First-principles data

MgVN2 in P2/c, (10-1) surface, ending in MgVN2 over MgVN2, from the bulk band edges; r2SCAN; electron affinity 3.19 eV
(101̄0)-oriented hexagonal YRhSn surface in P6̄2m, terminated by half a layer of YRhSn over Sn; r2SCAN; tensile surface stress averaged over directions 1.0 N/m
monoclinic Ba₃NF₃ in P2₁/m, nitrogen on the fluorine site (N(F)), site 2e at 0.01 0.25 0.11; r²SCAN with HSE06 band edges (remark: further charges may be stable); unpaired electrons (charge -1) 1; unpaired electrons (charge -2) 0.00
monoclinic BiSnBS₄ in P2₁, silicon at the boron position (Si(B)), in the growth that favours it most; r²SCAN+rVV10 with HSE06 band edges; formation energy with Fermi level at valence band top (charge +1) -0.18 eV; formation energy with Fermi level at valence band top (charge 0) 1.07 eV; formation energy with Fermi level at valence band top (charge -1) 2.65 eV
tetragonal Tb₂Ti₂O₅S₂ in I4/mmm, nitrogen at the sulfur position (N(S)); r²SCAN with HSE06 band edges; unpaired electrons (charge +3) 0.00; unpaired electrons (charge +2) 1; unpaired electrons (charge +1) 0.00; unpaired electrons (charge -1) 0.00
Y2OS2 in P21/c, interstitial Y; r²SCAN with HSE06 band edges (remark: further charges may be stable); transition level above valence band (+3/+2) 1.77 eV; transition level below conduction band (+3/+2) 1.81 eV; transition level above valence band (+2/+1) 2.59 eV; transition level below conduction band (+2/+1) 0.99 eV; transition level above valence band (+1/0) 2.95 eV; transition level below conduction band (+1/0) 0.63 eV
orthorhombic Ca₅Ga₆O₁₄ in Cmc2₁, native oxygen interstitial (Oᵢ); HSE06; transition level above valence band (+2/+1) 0.62 eV; transition level below conduction band (+2/+1) 4.29 eV; transition level above valence band (+1/0) 1.50 eV; transition level below conduction band (+1/0) 3.41 eV; transition level above valence band (0/-2) 2.68 eV; transition level below conduction band (0/-2) 2.23 eV
(111)-oriented CsCl-type iron monosilicide surface, terminated by half a layer of Fe over Si; r2SCAN; work function 4.52 eV
Zn3V4(PO4)6 in P-1, (01-1) surface, ending in O over Zn, O, 2 O, P, VO2, PO, 2 O, V, PO2, ZnO and O, from the bulk band edges; r²SCAN+U; ionization energy 7.24 eV
orthorhombic HgP₂ in Pna2₁, sulfur at the phosphorus position (S(P)), site 4a at 0.01 0.73 0.15, in the growth that favours it most; r²SCAN with HSE06 band edges; formation energy with Fermi level in mid gap 0.71 eV
Cs3ZnH5 in I4/mcm, interstitial Li, in equilibrium with the phases into which the crystal would decompose; r²SCAN with HSE06 band edges (remark: further charges may be stable); formation energy with Fermi level in mid gap 0.60 eV
ZrAuIn in F-43m, (110) surface, ending in ZrAuIn over ZrAuIn; r2SCAN; outer atoms move out from slab middle (Zr) -0.05 Å; outer atoms move out from slab middle (Au) -0.06 Å; outer atoms move out from slab middle (In) -0.03 Å
monoclinic La₄Al₂O₉ in P2₁/c, oxygen-site vacancy (V(O)), site 4e at 0.43 0 0.11; r²SCAN with HSE06 band edges (remark: further charges may be stable); transition level above valence band (+2/+1) 3.55 eV; transition level below conduction band (+2/+1) 2.17 eV; transition level above valence band (+1/0) 4.80 eV; transition level below conduction band (+1/0) 0.92 eV
(001)-oriented orthorhombic scandium(III) telluride surface in Fddd, terminated by ScTe₂ over Sc₂Te₂, from the bulk band edges; HSE06; electron affinity 4.42 eV
(0001)-oriented trigonal LaScCu₂Si₂ surface in P3̄m1, terminated by half a layer of La over Si; r2SCAN; tensile surface stress averaged over directions 1.4 N/m
tetragonal BaAgTeF in P4/nmm, strontium at the silver position (Sr(Ag)), in the growth that favours it most; r²SCAN+rVV10 with HSE06 band edges; formation energy with Fermi level at valence band top (charge +1) 1.32 eV; formation energy with Fermi level at valence band top (charge -1) 5.50 eV; formation energy with Fermi level at valence band top (charge -2) 8.19 eV; formation energy with Fermi level at valence band top (charge -3) 10.84 eV
monoclinic YScSe₃ in C2/m, magnesium at the yttrium position (Mg(Y)), in the growth that favours it most; r²SCAN+rVV10 with HSE06 band edges (remark: further charges may be stable); formation energy with Fermi level at valence band top (charge +1) 1.61 eV; formation energy with Fermi level at valence band top (charge 0) 1.05 eV; formation energy with Fermi level at valence band top (charge -1) 1.07 eV
Cu2HgSiSe3S in Pmn21, random alloy; r2SCAN; mean nearest neighbour distances (Cu–Se) 2.42 Å; mean nearest neighbour distances (Cu–S) 2.29 Å; mean nearest neighbour distances (Hg–Se) 2.68 Å; mean nearest neighbour distances (Hg–S) 2.64 Å; mean nearest neighbour distances (Si–Se) 2.30 Å; mean nearest neighbour distances (Si–S) 2.16 Å
orthorhombic bismuth metasilicate in Cmc2₁, native oxygen interstitial (Oᵢ); r²SCAN with HSE06 band edges (remark: further charges may be stable); transition level above valence band (+3/+2) 0.29 eV; transition level below conduction band (+3/+2) 3.73 eV; transition level above valence band (+2/0) 0.66 eV; transition level below conduction band (+2/0) 3.36 eV; transition level above valence band (-1/-2) 1.71 eV; transition level below conduction band (-1/-2) 2.32 eV
BSe in P-3m1; r²SCAN+rVV10; exfoliation energy 16.3 meV/Å²; exfoliation energy 37 meV/atom; exfoliation energy from a better stacking 17.7 meV/Å²; layer ionisation energy 5.91 eV
orthorhombic BaNdGaO₄ in P2₁2₁2₁, magnesium at the gallium position (Mg(Ga)); r²SCAN with HSE06 band edges (remark: 4f levels left out); transition level above valence band (0/-1) 1.17 eV; transition level below conduction band (0/-1) 4.31 eV
Al5C3N in P63mc, (10-10) surface, ending in Al3CN over Al4C4, from the bulk band edges; r2SCAN; ionization energy 4.18 eV
(213̄0)-oriented hexagonal zinc(II) oxide surface in P6₃mc, terminated by ZnO (out of Zn₃O₃) over Zn₂O₂ (out of Zn₃O₃) and Zn₂O₂; r2SCAN; outer atoms move out from slab middle (Zn) -0.31 Å; outer atoms move out from slab middle (O) -0.01 Å
(112)-oriented stannite-type Cu₂HgGeTe₄ surface, terminated by 2 Te over Te; r²SCAN+rVV10; work function 5.63 eV
cubic Zn₄P₆N₁₂S in I4̄3m, neutral zinc-site vacancy (V(Zn)), Zn-rich; r2SCAN; formation energy 5.89 eV
monoclinic Ag₄CdSi₂S₇ in Cc, silicon-site vacancy (V(Si)), site 4a at 0.14 0.19 0.72; HSE06; transition level above valence band (-2/-4) 2.35 eV; transition level below conduction band (-2/-4) 0.03 eV
(001)-oriented beta-tellurium dioxide surface in Pbca, terminated by O over Te, from the bulk band edges; HSE06; ionization energy 6.40 eV
GaAlP2 in I-42d, Mg on Al's site, in the growth that favours it most; r²SCAN with HSE06 band edges; formation energy with Fermi level in mid gap 0.63 eV
GdAl in Pbcm, (100) surface, ending in Al over Gd; r2SCAN; work function 3.18 eV
Ti4GeSi3 in P21/m, dilute As solute; r2SCAN (remark: it replaces Ge; with a chemical potential of 0.0 eV for the replaced atom); heat of solution from its element -0.15 eV
(100)-oriented tetragonal Nb₃As surface in P4₂/n, terminated by Nb over Nb and As; r2SCAN; work function 3.56 eV
fergusonite lutetium niobate, tungsten at the niobium position (W(Nb)); r²SCAN with HSE06 band edges; unpaired electrons (charge +1) 0.00; unpaired electrons (charge 0) 1; unpaired electrons (charge -1) 2